## rhombohedral Ga4C3 (11-20) surface (space group No. 166), film thickness 8.4 Å
PBE results
remark: doubtful: it includes the strain energy of another functional's geometry
specific surface energy: 1.28 J m⁻²

## tetragonal Mn2NiZn (110) surface (space group No. 123), film thickness 4.1 Å
PBE results
specific surface energy: 1.49 J m⁻²